First-principles data

We ran r2SCAN on a single interstitial Ru atom in a-W2N (relaxation started from the biggest holes in the network, averaged over sites) (remark: this method missed its lab check; a learned potential made the glass; a lower path may be missing; an estimate, as the glass settled further at some sites; single hops understate the barrier to diffusion) and found that its dissolution energy at the saddle point of the lowest-barrier hop, relative to bulk Ru is 2.21 eV.